Computed values

Within PBEsol + SOC, Hf₂GaN (P6₃/mmc, hexagonal) is found to have a (1/ρ)(dρ/dT) at 300 K of 0.38 % per K, a resistivity ρ at T = 77 K of 3.9 micro-ohm cm, a 300 K resistivity of a 8 nm line along the most conductive of the three axes of 37 micro-ohm cm, a current-weighted electron mean free path at 300 K of 7.9 nm, a Drude lifetime τ_D at T = 300 K of 13 fs and an electronic thermal conductivity from the Wiedemann–Franz law at 300 K of 30 W/mK.